Ge5 Si1 (Imm2), +0.75% isotropic strain within the (001) plane by DFT-LDA (remark: doubtful) => me* 0.25 mₑ